CaCo2O4 (space group Pnma) / derived from AMSET without the carriers' screening of phonons (r2SCAN's bands fitted to HSE06's, with spin-orbit coupling), and from the phonons' Boltzmann equation (r2SCAN) / peak n-type ZT at 900 K with the lattice thermal conductivity scaled from 300 K: 0.0472
tetragonal CaDy$_{4}$Zn$_{5}$ (space group #123) / r2SCAN / incompressibility: 59 GPa
monoclinic NaLuMgMoO$_{6}$ (space group #4) / r2SCAN / density ρ: 6.16 g/cc / formation energy with respect to competing phases: 16 meV/atom / cohesive energy: 5.77 eV/atom
(110) tetragonal Ag$_{2}$Au$_{3}$Zn$_{3}$ surface (space group #99) / r2SCAN / surface energy: 0.94 J m-2
tetragonal Be$_{2}$SeS (space group #115), temperature: 300, mass of: S, mass: 79.0 / Boltzmann equation in the hybrid HSE06, with S's mass set to 79 / direction-averaged lattice thermal conductivity κ$_{lat}$ at 300 K from the HSE06 phonon BTE with one element's atomic mass altered: 117.54 W/m-K / largest principal value of the HSE06 BTE lattice thermal conductivity tensor at 300 K after mass substitution on one element: 119.68 W/m-K / lattice thermal conductivity along the least conductive direction at 300 K (BTE, HSE06, atomic mass of one element changed): 113.25 W/m-K / phonon thermal conductivity anisotropy (highest/lowest direction) at 300 K from the Boltzmann equation in HSE06, with mass substitution on one element: 1.06 / average κ$_{L}$ without isotope scattering at 300 K (HSE06 BTE, one element's mass modified): 228.55 W/m-K / average phonon linewidth-to-frequency ratio at 300 K from the HSE06 Boltzmann transport equation with the mass of one element altered: 0.19 %
tetragonal Hg$_{2}$GeSiP$_{4}$ (space group #82), temperature: 300 / PBEsol / κ$_{L}$ along the c axis at 300 K from the phonon BTE with PBEsol: 2.65 W/m-K
FeVMoO7 (space group P-1) / r2SCANh / net spin moment: 0.00 μ_B/atom
orthorhombic Dy$_{3}$Co$_{2}$Ga$_{9}$ (space group #71) / r2SCAN (remark: 4f moments left out) / net spin moment: 0.00 μ_B/atom
orthorhombic TlCuHfSe$_{3}$ (space group #63) / Boltzmann equation in r2SCAN / proportion of κ$_{L}$ due to wave-like phonon tunnelling at 300 K (Boltzmann equation, r2SCAN): 16.14 % / lattice thermal conductivity anisotropy ratio κ$_{max}$/κ$_{min}$ at 300 K (BTE, r2SCAN): 4.26 / r2SCAN BTE phonon thermal conductivity κ$_{ph}$ in the direction of poorest heat conduction at 300 K: 0.33 W/m-K / mean relative phonon linewidth at 300 K (BTE, r2SCAN): 4.93 % / isotropic average of the lattice thermal conductivity at 300 K at the r2SCAN level: 0.923 W/m-K
trigonal CsV$_{2}$I$_{6}$ (space group #162) / HSE06 / calculated band gap: 0.00 eV
monoclinic ZnWO$_{4}$ (space group #13), temperature: 300, mass of: W, mass: 92.9 / Boltzmann equation in PET-OMAD, on a structure that the potential relaxed and DFT didn't, with W's mass set to 92.9 / average lattice thermal conductivity at 300 K from the Boltzmann transport equation (machine-learned potential, mass of one element changed): 4.42 W/m-K / largest eigenvalue of the κ$_{l}$ tensor at 300 K (Peierls–Boltzmann equation, machine-learned force field, mass of one species rescaled): 6.33 W/m-K / lattice thermal conductivity along the least conductive direction at 300 K (BTE, machine-learned potential, atomic mass of one element changed): 2.85 W/m-K / ratio of κ$_{ph}$ along the most conductive direction to that along the least conductive at 300 K with one element assigned a different mass (Boltzmann transport, ML force field): 2.22 / directionally averaged lattice thermal conductivity of the isotopically pure crystal at 300 K from the Boltzmann transport equation using a machine-learned interatomic potential, with a modified mass for one element: 4.45 W/m-K / phonon ⟨Γ/ω⟩ at 300 K (MLIP, BTE, modified mass for one element): 2.64 %
Na2Zn2O3 (space group P21/c), (100) surface / r2SCAN (remark: perhaps lowered by a distortion) / surface energy: 0.77 J m-2
Y2Pt (space group Pnma) / the Boltzmann equation for a metal (on r2SCAN's electron-phonon coupling, with PBEsol's spin-orbit correction) / r2SCAN electron mean free path at 300 K, including any spin-orbit correction: 2.3 nm / phonon contribution to the electrical resistivity at 300 K at the r2SCAN level, with any spin-orbit coupling (SOC) correction included: 120.17 μΩ-cm / r2SCAN resistivity of a square wire of width 8 nm at 300 K, including any spin-orbit correction: 86.0 μΩ-cm / Drude scattering time τ at 300 K: 9.1 fs / ρ$_{max}$/ρ$_{min}$ over directions (r2SCAN, SOC-corrected where applicable): 3.38 / phonon-limited resistivity at 300 K along the most conductive direction (r2SCAN, with any spin-orbit correction): 72.37 μΩ-cm
GaAl2P3 (space group P3m1) / r2SCAN / net spin moment: 0.00 μ_B/atom
tetragonal ScNb$_{2}$O$_{6}$ (space group #136) / r2SCAN / calculated band gap: 0.00 eV
(116) tetragonal CsCuCdS$_{2}$ surface (space group #119) / r2SCAN / surface energy: 0.22 J m-2
CaMgGeO$_{4}$ olivine / Boltzmann equation in r2SCAN / proportion of κ$_{L}$ due to wave-like phonon tunnelling at 300 K (Boltzmann equation, r2SCAN): 5.52 % / lattice thermal conductivity anisotropy ratio κ$_{max}$/κ$_{min}$ at 300 K (BTE, r2SCAN): 1.56 / r2SCAN BTE phonon thermal conductivity κ$_{ph}$ in the direction of poorest heat conduction at 300 K: 5.09 W/m-K / mean relative phonon linewidth at 300 K (BTE, r2SCAN): 1.64 % / isotropic average of the lattice thermal conductivity tensor at 300 K (Boltzmann transport, r2SCAN meta-GGA): 6.82 W/m-K / isotropically averaged lattice contribution to the thermal conductivity for a crystallite size of 20 nm at 300 K (DFT, r2SCAN): 2.74 W/m-K
monoclinic ScV$_{3}$O$_{9}$ (space group #11) / r2SCAN / phonon thermal conductivity κ$_{ph}$ in the direction where it is highest, from the Boltzmann equation with r2SCAN at 300 K: 4.43 W/m-K
NaCl-type LaO / r2SCAN+rVV10 / atomic volume: 16.9 Å³ per atom
Ba3Cu3Si2 (space group R-3m) / rev-vdW-DF2 / formation energy from the elements: -0.30 eV/atom
LiMgVO4 (space group Cmcm) / r2SCAN+rVV10 / net spin moment: 0.00 μ_B/atom
monoclinic Zn$_{2}$GeSiN$_{4}$ (space group #4) / r2SCAN / incompressibility: 200 GPa
Zn3MnS4 (space group I-42m) / r2SCAN / site magnetic moment (max.): 4.19 μB / μ_0M_s: 0.00 T / energetic preference for ferromagnetism over the lowest-lying alternative ordering: -6 meV per magnetic atom
monoclinic ScGaO$_{3}$ (space group #12), temperature: 300 / r2SCAN / c-axis lattice thermal conductivity at 300 K from the Boltzmann transport equation with r2SCAN: 18.32 W/m-K
rhombohedral Sr$_{4}$SnO$_{6}$ (space group #167) / Boltzmann equation in r2SCAN / proportion of κ$_{L}$ due to wave-like phonon tunnelling at 300 K (Boltzmann equation, r2SCAN): 12.47 % / lattice thermal conductivity anisotropy ratio κ$_{max}$/κ$_{min}$ at 300 K (BTE, r2SCAN): 1.56 / lattice thermal conductivity along the least conductive direction at 300 K (r2SCAN): 3.02 W/m-K / mean relative phonon linewidth at 300 K (BTE, r2SCAN): 2.38 % / isotropic average of the lattice thermal conductivity tensor at 300 K (Boltzmann transport, r2SCAN meta-GGA): 3.58 W/m-K
half-Heusler TaRuSb / r2SCAN / maximum longitudinal piezoelectric stress coefficient: 1.33 C m⁻² / highest longitudinal piezoelectric charge constant: 8.4 pC/N / maximum longitudinal piezoelectric voltage coefficient: 30.0 mV m/N / maximum shear piezoelectric coefficient: 14.5 pC/N / hydrostatic piezoelectric coefficient d$_{h}$: 0.0 pC/N / highest piezoelectric coupling k² for thickness-longitudinal vibration: 2.2 %
rhombohedral Rb$_{2}$TiTeO$_{6}$ (space group #146) / r2SCAN+rVV10 / density ρ: 4.69 g/cc / formation energy with respect to competing phases: 7 meV/atom / cohesive energy: 4.75 eV/atom
kermesite (Sb2OS2) (space group P-1) / AMSET without the carriers' screening of phonons (r2SCAN's bands fitted to HSE06's, with spin-orbit coupling) / Seebeck coefficient calculated with AMSET at 600 K and an electron concentration of 10¹⁹ cm⁻³: -402 uV/K / polar optical phonon scattering rate of electrons in the pure crystal at 600 K: 300.1 per ps
rhombohedral Nb$_{6}$MoRu (space group #166) / r2SCAN+rVV10 / net spin moment: 0.00 μ_B/atom
tetragonal Sr$_{5}$Si$_{2}$Bi (space group #140) / r2SCAN+rVV10 (remark: the magnetic order is undecided) / net spin moment: 0.12 μ_B/atom
tetragonal LaAuTl$_{2}$ (space group #139) / anisotropic Eliashberg theory in PBEsol, with spin-orbit coupling / superconducting critical temperature from the anisotropic Eliashberg equations with spin-orbit interaction: 4.5 K
PbTe2 (space group I4/mcm) / r2SCAN / formation energy from the elements: -0.28 eV/atom